First-principles data

Task: estimate the PBEsol result for antipolar orthorhombic (Pbca) Hf0.5Zr0.5O2 with uncompensated vacancies on 1.56% of the O sites (clamped to the polar phase's (111) plane at -2% biaxial strain, in its own lowest orientation, one quasi-random Hf16Zr16O63 cell) (remark: not checked against measurements).
Answer: shortest edge of the pseudocubic cell 4.978 Å, middle edge of the pseudocubic cell 5.014 Å and longest edge of the pseudocubic cell 5.194 Å

Q: What does RPBE give for a regular near-interface Al-O bond for (100)-oriented orthorhombic HfO2 on amorphous Al2O3 (1.1 Å into the amorphous Al2O3 from interface 1, total charge 0, reaction: Al-O + H2 → Al-H + H-O) (remark: one path at one site in one model; may include a change elsewhere in the stack; r2SCAN's zero-point terms may not suit the hybrids; not checked against measurements)?
A: The energy of the transition state relative to the neutral site alone and H2 in the gas is 2.89 eV.

Q: What does LAK ΔSCF on r2SCAN geometries give for an O atom (neighbours Zn at 1.89 Å (which has 4 O), Zn at 1.93 Å (4 O), Zn at 2.09 Å (4 O), In at 2.11 Å (5 O)) in indium zinc oxide (amorphous, 1 In per 3 Zn) (defect-free, quenched sample 6) (remark: not checked against measurements; a learned potential made the glass)?
A: The core-level O 1s binding-energy shift (relative to its element's mean in the defect-free film) is -0.03 eV.

Task: estimate the r2SCAN result for an O atom (bonded to 1 In, 2 Ga and 1 Zn; 3.58 Å from the defect) at interstitial H (charge -1; as H on metal; nearest metals Ga at 1.6 Å, In at 2.1 Å, Zn at 2.9 Å, Zn at 3.4 Å and Zn at 3.4 Å) in non-crystalline In–Ga–Zn oxide with [In]:[Ga]:[Zn] = 1:2:1 (remark: such values missed their lab check; a learned potential made the glass; usually not the lowest form at this charge; includes a lasting rearrangement of the glass).
Answer: quadrupole coupling C_Q of ¹⁷O 4.03 MHz and field-gradient asymmetry η 0.61

Q: What does DD-PBE0 give for self-trapped holes (a peroxide at charge +2) in amorphous Ga-Zn oxide (Ga:Zn = 1:1) (on atoms within a few Å of an O site at the top of the valence band, originally bonded to Ga at 1.99 Å, Zn at 2.00 Å, Zn at 2.04 Å, Ga at 2.05 Å, Fermi level at the conduction band minimum, against the perfect film) (remark: a learned potential made the glass; not checked against measurements, and a related check on crystals missed; one site in one model)?
A: The formation energy (charge +2) is 5.17 eV.

Task: estimate the HSE06 ΔSCF on r2SCAN+rVV10 geometries result for an O atom (in CH3O2; bonded to H and C) of reacted HCOOH (turned into CH3O2 (with H from the slab, on Si)) on Si(110), with one H on each top Si atom (coverage 0.80 per nm²) (remark: not checked against measurements; other products may be lower).
Answer: core-level O 1s binding-energy shift (relative to O bonded to H and C in gaseous HCOOH) -2.98 eV

Task: estimate the LAK on r2SCAN geometries result for an O atom (bonded to 1 In and 2 Ga; 2.80 Å from the defect) at an O vacancy holding one H (charge -1; as H on metal; the missing O was bonded to 1 In and 2 Ga; nearest metals Ga at 1.9 Å, Ga at 2.0 Å, In at 2.3 Å, In at 3.0 Å and Zn at 3.5 Å) in non-crystalline In–Ga–Zn oxide with [In]:[Ga]:[Zn] = 2:1:1 (remark: such values missed their lab check; a learned potential made the glass; it may ionize in a larger cell; metals trap two of the electrons, and in HSE06 such forms are almost never as stable as charge +1).
Answer: quadrupole coupling C_Q of ¹⁷O -3.66 MHz

Q: What does r2SCAN give for Sc on Al's site next to interstitial H in wurtzite AlN [P63mc] (net spin 1 μB at charge 0 and 0 μB at charge -1) (remark: one charge is never the lowest (negative U); such barriers missed their lab check, and real ones can be far lower)?
A: The classical capture barrier from the configuration-coordinate curves (electron capture at charge 0) is 0.88 eV, the Marcus capture barrier (electron capture at charge 0) is 1.29 eV, the classical capture barrier from the configuration-coordinate curves (hole capture at charge -1) is 0.23 eV and the Marcus capture barrier (hole capture at charge -1) is 0.07 eV.

Q: What does HISS give for O vacancy with added N near the amorphous HfO2/amorphous InGaZn4O7 interface (0.2 Å into the amorphous HfO2 from interface 1) (remark: one site in one model; the defect moves or rebonds away from this site; a lower structure may be missing; includes a wider rearrangement of the stack; not checked against measurements)?
A: The binding energy (positive if bound) relative to a free N atom (charge +2 before and after) is 1.99 eV.

Task: estimate the PBE0-D3(BJ)//ωB97X-D3(BJ) result for the gas-phase protolysis Ta(CH3)3(NH2)Cl + NH3 → Ta(CH3)3(NH2)2 + HCl (remark: the same calculation in ωB97M-V missed its lab check on activation energies; the saddle lies below the separated products; a lower saddle may exist).
Answer: activation enthalpy at 298 K (from separated reactants, singlet path) 52.3 kJ/mol

Task: estimate the LAK on r2SCAN geometries result for an In atom (bonded to 5 O; 3.37 Å from the defect) at an O vacancy holding one H (charge -1; as H on metal; the missing O was bonded to 3 In; nearest metals In at 1.7 Å, In at 1.9 Å, In at 2.2 Å, In at 3.3 Å and In at 3.7 Å) in indium zinc oxide (amorphous, 2 In per 1 Zn) (remark: such values missed their lab check, which had only other elements; a learned potential made the glass; it may ionize in a larger cell; metals trap two of the electrons, and in HSE06 such forms are almost never as stable as charge +1; the sign means little, as η is near 1).
Answer: quadrupole coupling C_Q of ¹¹⁵In -211 MHz

Q: What does LDA on r2SCAN+rVV10 geometries give for an isolated SnO2(001) slab of 3 cation planes built from the α-PbO2-like Pbcn phase (indexed on a 4.7 × 5.7 × 5.2 Å cell, bare) (remark: not checked against measurements)?
A: The surface energy (mean of both faces) is 1.8 J/m2, the energy relative to the bulk rutile (P42/mnm) phase is 1053.8 meV per cation, the energy of the crystal that it was cut from relative to the bulk rutile (P42/mnm) phase is 36.8 meV per cation and the magnitude of the difference between its faces' vacuum levels is 0.00 eV.

Task: estimate the r2SCAN result for a free-standing (100) slab, 1.73 nm thick, of AsNb [I41md] (10 atomic layers, 300 K, current along [010], by projection on atomic spheres) (remark: magnetic here, unlike the bulk, perhaps spuriously; functionals differ widely on its moments).
Answer: share of the ballistic conductance (layer 7 from the top, Nb/As) 5.7 %, share of the ballistic conductance (layer 8 from the top, Nb/As) 8.9 %, share of the ballistic conductance (layer 9 from the top, Nb/As) 10.2 % and share of the ballistic conductance (layer 10 from the top, Nb/As) 19.3 %

Q: What does r2SCAN ΔSCF on r2SCAN+rVV10 geometries give for a C atom (bonded to 3 H and Si; one of 5 alike) of intact adsorbed SiMe3(NHSiMe3) on clean (001)-oriented monoclinic HfO2 surface (coverage 0.95 per nm²) (remark: not checked against measurements; the surface is metastable, as it has a lower form; at best metastable, as a reacted form is lower; a bond of the surface opens)?
A: The core-level C 1s binding-energy shift (relative to C bonded to 3 H and Si in gaseous SiMe3(NHSiMe3)) is 0.01 eV, the initial-state part of the C 1s shift (relative to C bonded to 3 H and Si in gaseous SiMe3(NHSiMe3)) is 0.78 eV and the final-state (screening) part of the C 1s shift (relative to C bonded to 3 H and Si in gaseous SiMe3(NHSiMe3)) is -0.77 eV.

Q: What does optB88-vdW//rev-vdW-DF2 give for the reaction HfBr4* + SiH3* → HfBr3* + SiH3Br* on Si-terminated HfSi(210) (axes b < c < a) (remark: this method puts whole depositions too far uphill)?
A: The reaction energy (each species adsorbed separately) is 0.34 eV.

Q: What does PBEsol on HSE06 geometries give for C on O's site next to Zn on Al's site in α-Al2O3 [R-3c] (charge 0, spin 1/2, about C1 symmetry, nucleus: Al with 5 O at 1.85 to 1.99 Å and 1 C at 2.04 Å, 2.04 Å from the atom with the most spin) (remark: this charge is never the stable one)?
A: The quadrupole coupling eQVzz/h of ²⁷Al is -5.44 MHz and the net spin on the atom (in its Voronoi cell) is 0.032 electrons.

Q: What does LAK on r2SCAN geometries give for a Ga atom (with a share of the trapped electrons; neighbours O at 1.84, 1.86 and 1.94 Å; nearest metal In at 2.76 Å; 1.69 Å from the defect) at an O vacancy (charge 0; the missing O was bonded to 2 In, 1 Ga and 1 Zn; nearest metals In at 1.4 Å, Ga at 1.7 Å, In at 2.5 Å, Zn at 2.6 Å and In at 3.5 Å) in amorphous In-Ga-Zn oxide (In:Ga:Zn = 10:1:1) (remark: such values missed their lab check; a learned potential made the glass)?
A: The quadrupole coupling C_Q of ⁷¹Ga is 19.3 MHz and the field-gradient asymmetry η is 0.29.

Q: What does HSE06 give for V_O defect in the interface region of HfO2 on Ge(001) (1.2 Å into the amorphous HfO2 from interface 1, the upper (001) face of Ge against HfO2, total charge +1, reaction: H in the O vacancy → the vacancy + H on a nearby anion) (remark: one path at one site in one model; the products have a lower arrangement; not checked against measurements)?
A: The reverse barrier is 0.52 eV and the reaction energy (final less initial state) is -0.20 eV.

Q: What does r2SCAN+rVV10 give for the etch step CHF3(g) → CHF (on 1 N) + 2 F (each on 1 Si), with the surface's Si-N parted, and Si-N and Si-N formed (CHF3 breaking its C-F bond) on bare β-Si3N4(0001) (1.50 nm² cell) (remark: not checked against measurements; the surface is metastable, as it has a lower form)?
A: The activation barrier (from the start of the path) is 0.17 eV, the transition-state energy (relative to the separated reactants) is -0.78 eV and the reverse barrier is 4.82 eV.

Task: estimate the HISS result for an N vacancy near the interface of Si3N4 on the polar faces of Al0.25Ga0.75N (5.0 Å into the amorphous Si3N4 from interface 1, the metal face, (0001), of Al0.25Ga0.75N against Si3N4, at a site bonded to 3 Si) (remark: one site in one model; includes a wider rearrangement of the stack; its rebonding leaves an atom further out short of a bond; the same calculation in HSE06 missed its lab check).
Answer: transition level above valence band of Al0.25Ga0.75N (+3/+1) 1.32 eV

Q: What does LAK on r2SCAN geometries give for an In atom (with a share of the trapped electrons; neighbours O at 2.07, 2.16, 2.24 and 2.38 Å; nearest metal In at 2.90 Å; 3.94 Å from the defect) at interstitial H (charge -1; as a hydroxyl; nearest metals Zn at 2.3 Å, Zn at 2.4 Å, Zn at 2.5 Å, In at 2.9 Å and Zn at 2.9 Å) in non-crystalline In–Ga–Zn oxide with [In]:[Ga]:[Zn] = 5:1:6 (remark: such values missed their lab check, which had only other elements; a learned potential made the glass; it may ionize in a larger cell; metals trap two of the electrons, and in HSE06 such forms are almost never as stable as charge +1; includes a lasting rearrangement of the glass)?
A: The quadrupole coupling C_Q of ¹¹⁵In is -326 MHz and the field-gradient asymmetry η is 0.31.

Q: What does r2SCAN give for Ag at the Cu(111)/TaN(0001) coincidence interface with Ta-terminated WC-type TaN (most stable interstitial site that displaces no host atom, one solute atom per 0.66 nm², matched at 4:3 surface cells, rotated by 30°, TaN strained by -0.6% and -0.6%) (remark: not checked against measurements; an idealized interface, with no sites tried inside the TaN)?
A: The segregation energy from a substitutional site in bulk Cu (negative if bound) is 1.36 eV.

Task: estimate the rev-vdW-DF2 result for an ordered monolayer of the carboxylic acid C19H38O2 (R-COOH → RCOO* + H*, R = octadecyl, H* on a surface anion) on bare monoclinic ZrO2(001) (3.73 molecules per nm², 1 per cell) (remark: not checked against measurements; the surface may rebuild to a lower form; includes a rearrangement of the surface).
Answer: reaction energy per molecule (from the uncoated surface and the gas, negative if favourable) -3.69 eV and reaction energy per area (from the uncoated surface and the gas, negative if favourable) -13.8 eV/nm²

Q: What does HSE06 give for an Al-for-Ge substitution (AlGe) in hexagonal GeO2 (charge 0, spin 1/2, about C1 symmetry, nucleus: Ge with 4 O at 1.71 to 1.75 Å, 3.48 Å from the atom with the most spin) (remark: HSE06, which gave the structure, may spread the hole too far; the isotropic part lacks core polarization)?
A: The principal ⁷³Ge hyperfine value (smallest in size) is 0.73 MHz, the principal ⁷³Ge hyperfine value (middle in size) is 0.89 MHz and the principal ⁷³Ge hyperfine value (largest in size) is 0.91 MHz.

Q: What does r2SCAN+rVV10 with HSE06 band edges give for a Pd-for-Cd substitution (PdCd) in zincblende CdTe (remark: spin-orbit coupling matters here, and is left out; less sure for a partly filled d or f shell)?
A: The transition level above valence band (+1/0) is 0.31 eV, the transition level below conduction band (+1/0) is 1.27 eV, the transition level above valence band (0/-1) is 0.88 eV and the transition level below conduction band (0/-1) is 0.69 eV.

Task: estimate the r2SCAN result for Si2V [P6222] (C40 structure, in shear on (0001) along [-12-10], other stresses relaxed).
Answer: strain energy (at 19.2% shear strain) 197.9 meV/atom, strain energy (at 20.1% shear strain) 213.5 meV/atom, strain energy (at 21% shear strain) 230.6 meV/atom and strain energy (at 24.5% shear strain) 264.1 meV/atom

Q: What does PBEsol give for the band of the bend of OH bonded to Ga and In (mixed with the bend of OH bonded to two Zn; the 3rd highest in wavenumber of 4 such; one mode per cell) at the reacting site after the step O-H* + O-WF5* → (O)2WF4* + HF (earlier: WF6 binds at O-H and loses F as HF) on InGaZnO4 (amorphous, surface OH: 6.9 nm⁻²) (1.2 nm² cell) (remark: such values missed their lab check in r2SCAN+rVV10; one small patch, and a learned potential made the glass; the product may have lower forms)?
A: The harmonic wavenumber is 935 cm-1.

Task: estimate the rev-vdW-DF2 result for CH3OH adsorbed on Ru(0001) precovered with 2.5 acac per nm² (1.59 nm² cell, acac: acetylacetonate).
Answer: net Bader charge on the adsorbate 0.05 e, work function change on adsorption -0.11 eV and highest harmonic wavenumber of the adsorbate 3131 cm-1

Task: estimate the PBEsol result for the band of the bend of OH bonded to Si (mixed with the Si-O stretch of OH bonded to Si; motion of the slab's own bonds; one mode per cell) at the reacting site after the step O-HfBr3* + H → O-HfBr2* + HBr (earlier: HfBr4 binds at O-H and loses Br as HBr) on α-cristobalite SiO2(101) with 4.9 single silanols per nm² (1.6 nm² cell) (remark: not checked against measurements; the product may have lower forms).
Answer: infrared intensity (per cell, field normal to the surface) 53 km/mol

Task: estimate the LDA result for Y-Mo co-doped m-HfO2 (P21/c), 12.5 cat% Y and 6.25 cat% Mo (stress-free, one quasi-random Hf26Y4Mo2O64 cell).
Answer: mean static permittivity (at fixed strain) 19.0, lowest principal static permittivity (at fixed strain) 15.2, middle principal static permittivity (at fixed strain) 19.9 and highest principal static permittivity (at fixed strain) 22.0

Q: What does r2SCAN ΔSCF on HSE06 geometries give for a Si atom (bonded to 3 O at 1.63 to 1.66 Å and 1 Si at 2.47 Å; 1.4 Å from the defect's centre; 1.3 Å into the amorphous Si2N2O from the interface) at an O vacancy (charge 0; 0.1 Å into the Si from the interface) in a stack of Si2N2O-on-silicon system with (001) substrate orientation (remark: atoms' shifts narrowly missed their lab check; one small model of the interface; the frozen core made Si's shifts 12% too large in test molecules; includes this model's interface dipole)?
A: The core-level Si 2p binding-energy shift (relative to the mean line inside the Si without the defect) is 3.01 eV.

Task: estimate the DD-PBE0 on HSE06 geometries result for Al on Ga's site next to Li on Ga's site in wurtzite GaN [P63mc] (charge 0, spin 1, about C1 symmetry, nucleus: Ga with 4 N at 1.92 to 1.96 Å, 1.96 Å from the atom with the most spin) (remark: the isotropic part lacks core polarization).
Answer: isotropic ⁶⁹Ga hyperfine coupling a -45.1 MHz and axial ⁶⁹Ga hyperfine coupling b (A∥ = a + 2b) 1.16 MHz